Calculated properties

Hf₂PdGa₂ (P4/mbm, #127) by DFT-r2SCAN -> shortest Ga–Ga bond length 2.50 Å, minimum Pd–Ga interatomic distance 2.52 Å, minimum Hf–Ga interatomic distance 2.73 Å
Tl₂Cu₂MnS₄ (C2/m, #12) by DFT-r2SCAN -> minimum Cu–S interatomic distance 2.26 Å, minimum Mn–S interatomic distance 2.39 Å, minimum Tl–S interatomic distance 3.09 Å
CuAuSb₂ (Amm2, #38) by DFT-r2SCAN -> minimum Cu–Au interatomic distance 2.67 Å, minimum Cu–Sb interatomic distance 2.70 Å
Na₃Np₂VSe₆ (C2/m, #12) by DFT-r2SCAN -> minimum V–Se interatomic distance 2.71 Å, minimum Np–Se interatomic distance 2.88 Å, minimum Na–Se interatomic distance 2.97 Å
MnRh (Cmmm, #65) by DFT-r2SCAN -> minimum Mn–Rh interatomic distance 2.63 Å
Sc₃GaCN (P3̄m1, #164) by DFT-r2SCAN -> minimum Sc–C interatomic distance 2.21 Å, minimum Sc–N interatomic distance 2.22 Å, minimum Sc–Ga interatomic distance 2.98 Å
ScZrRuIn (P4mm, #99) by DFT-r2SCAN -> minimum Sc–Ru interatomic distance 2.77 Å, minimum Zr–Ru interatomic distance 2.81 Å, minimum Sc–In interatomic distance 3.11 Å
YRh₆Si₄ (P6̄m2, #187) by DFT-r2SCAN -> minimum Rh–Si interatomic distance 2.41 Å, minimum Y–Rh interatomic distance 3.05 Å
CaScPt₂Ga₂ (P3̄m1, #164) by DFT-r2SCAN -> minimum Pt–Ga interatomic distance 2.52 Å, minimum Sc–Pt interatomic distance 2.89 Å, minimum Ca–Ga interatomic distance 3.24 Å
Tl2Mn(H2P2O7)2·2H2O (P-1) by r2SCAN+U -> minimum H–O interatomic distance 0.98 Å, minimum P–O interatomic distance 1.50 Å, minimum Mn–O interatomic distance 2.15 Å, minimum Tl–O interatomic distance 2.83 Å
Sc₃RuGa₃Ge₂ (P6̄2m, #189) by DFT-r2SCAN -> minimum Ru–Ga interatomic distance 2.58 Å, minimum Ga–Ge interatomic distance 2.60 Å, minimum Sc–Ru interatomic distance 2.77 Å
SrLaNiO4 (I4mm) by r2SCAN+U -> minimum Ni–O interatomic distance 1.92 Å, minimum La–O interatomic distance 2.37 Å, minimum Sr–O interatomic distance 2.46 Å